DFT results

Calculations on the reaction Ru(dmbd)(CO)3 → C9H9O3Ru* + H* (dissociative adsorption; dmbd = 2,3-dimethylbutadiene) on 0.25 ML O(hcp)/Ru(0001) in the (2×2) phase (1.01 nm² cell) with r²SCAN+rVV10 yield a net Bader charge of the reacting Ru atom at the saddle point of 0.09 e, a net Bader charge of the reacting C atom at the saddle point of -0.15 e and a net Bader charge of the reacting H atom at the saddle point of -0.06 e.